Calculated properties

Within PBEsol, CdZnSnO4 (Pmma) (+3% uniaxial strain along [001], other dimensions held) is found to have a stress along the uniaxial loading direction (positive for tension) of 5.451 GPa.
Within PBE, CaRh2O4 (#227) (+4.5% uniaxial strain along [111], other dimensions held) is found to have a stress along the uniaxial loading direction (positive for tension) of 9.777 GPa.
Ta2NbN3 (#143) (-2.4% uniaxial strain along [11-20], other dimensions held) was studied in r²SCAN, where its stress along the uniaxial loading direction (positive for tension) equals -13.74 GPa.
Within PBE, AgFeO2 (#63) (+3% uniaxial strain along [100]) (remark: doubtful) is found to have a stress along the uniaxial loading direction (positive for tension) of 3.961 GPa.
BaSrZrSnO6 (F-43m) (+3% uniaxial strain along [001], other dimensions held) was studied in PBEsol, where its stress along the uniaxial loading direction (positive for tension) equals 7.889 GPa.
Within PBEsol, ScCu2PS2 (#139) (-3% uniaxial strain along [100], other dimensions held) (remark: doubtful) is found to have a stress along the uniaxial loading direction (positive for tension) of -4.503 GPa.
Fe4Co3Ni (#65) (+0.75% uniaxial strain along [010]) was studied in SevenNet-0 (machine-learned potential) (remark: doubtful: it relaxed to a cell whose proportions differ from the given one's by over 8%), where its stress along the uniaxial loading direction (positive for tension) equals -0.232 GPa.
Within GFN1-xTB (tight binding), InGa3O6 (#146) (+1.2% uniaxial strain along [0001]) is found to have a stress along the uniaxial loading direction (positive for tension) of 1.724 GPa.
Sr2TiFeO6 (#225) (+3% uniaxial strain along [110], other dimensions held) was studied in r²SCAN, where its stress along the uniaxial loading direction (positive for tension) equals 3.984 GPa.
hexagonal WO3 (P6/mmm) (+3% uniaxial strain along [1-100]) was studied in PBEsol, where its stress along the uniaxial loading direction (positive for tension) equals 10.54 GPa.
Cu2ZrP2 (#164) (+2.4% uniaxial strain along [0001]) was studied in PBEsol (remark: doubtful), where its stress along the uniaxial loading direction (positive for tension) equals 4.455 GPa.
Sn5Ge3Si4 (#156) (-1.5% uniaxial strain along [1-100]) was studied in PBEsol, where its stress along the uniaxial loading direction (positive for tension) equals -1.201 GPa.